Compound & Symmetry & Functional & Bulk modulus B [GPa] \\
\hline
molybdenum trioxide & P6/mmm, No. 191 & SevenNet-l3i5 (machine-learned potential) & 139 \\
In$_{2}$GaAl$_{2}$As$_{5}$ & R3m, No. 160 & MACE-MPA-0 (machine-learned potential) & 62 \\
ordered AlP$_{0.2}$As$_{0.8}$ & I-4m2, No. 119 & PET-MAD-S 1.6 (machine-learned potential) & 70 \\
BaSr$_{2}$Hg$_{3}$ & P-3m1, No. 164 & SevenNet-l3i5 (machine-learned potential) & 25 \\
Y$_{3}$TlZnAs$_{2}$P$_{2}$ & Cmm2, No. 35 & PET-OMat-S (machine-learned potential) & 37 \\
ordered Al$_{0.5}$In$_{0.5}$P & P-4m2, No. 115 & GFN1-xTB (tight binding) & 70 \\
MgHgZnTe$_{3}$ & P3m1, No. 156 & r2SCAN meta-GGA & 42 \\
CdI2-type magnesium chloride & - & r2SCAN+D3(BJ) & 25 \\
HfZrSi2 & Pmc21 & PET-MAD-S 1.6 (machine-learned potential) & 134 \\
Mg2Cd2SSeTe2 & #25 & DFT-LDA & 47 \\
Ga2AlP2As & Cm & PET-MAD-S 1.6 (machine-learned potential) & 74 \\
AlInO3 & R32 & SevenNet-l3i5+D3(BJ) (machine-learned potential) & 197 \\
CoNi$_{2}$Al$_{3}$ & P2$_{1}$/m, No. 11 & PET-OMat-S (machine-learned potential) & 161 \\
B$_{3}$P$_{2}$N & Cmc2$_{1}$, No. 36 & DFT (PBEsol) & 214 \\
InAl3AsSb3 & R3m & DFT-LDA & 56 \\
La$_{7}$Sc & P-6m2, No. 187 & PET-OMat-S (machine-learned potential) & 25 \\